Calculations on Ga₂PN [P4/mmm, No. 123] ((001) in-plane biaxial strain of -2.4%) with rev-vdW-DF2 yield a near-Fermi-level density of states (DOS, window half-width ≈ 0.2 eV) of 0.403 states/eV per atom, a Fermi-surface average of vF of 5.530 10⁵ m/s, an E_strained − E_unstrained of 14.58 meV atom⁻¹ and an average in-plane stress (σxx + σyy)/2 (tensile > 0) of -7.362 GPa.